Simulation summary

## NaHgCdInTe4 (space group No. 82), temperature: 300
Boltzmann equation in PET-MAD, on a structure that the potential relaxed and DFT didn't results
Tr(κL)/3 at 300 K (BTE, ML interatomic potential): 0.83 W/m·K
lattice thermal conductivity along the most conductive direction at 300 K from the Boltzmann transport equation with a machine-learned potential: 0.90 W/m·K
lattice thermal conductivity along the least conductive direction at 300 K (BTE, machine-learned potential): 0.70 W/m·K
max/min LTC anisotropy at 300 K (MLIP-BTE): 1.28
directionally averaged lattice thermal conductivity κL of the isotopically pure crystal at 300 K from the phonon BTE with an ML potential: 0.84 W/m·K
phonon ⟨Γ/ω⟩ at 300 K (MLIP, BTE): 3.80 %

## ZnB26C4 (space group No. 12), temperature: 300
Boltzmann equation in PET-MAD, on a structure that the potential relaxed and DFT didn't results
Tr(κL)/3 at 300 K (BTE, ML interatomic potential): 31.47 W/m·K
lattice thermal conductivity along the most conductive direction at 300 K from the Boltzmann transport equation with a machine-learned potential: 41.06 W/m·K
lattice thermal conductivity along the least conductive direction at 300 K (BTE, machine-learned potential): 21.27 W/m·K
max/min LTC anisotropy at 300 K (MLIP-BTE): 1.93
directionally averaged lattice thermal conductivity κL of the isotopically pure crystal at 300 K from the phonon BTE with an ML potential: 35.41 W/m·K
phonon ⟨Γ/ω⟩ at 300 K (MLIP, BTE): 0.47 %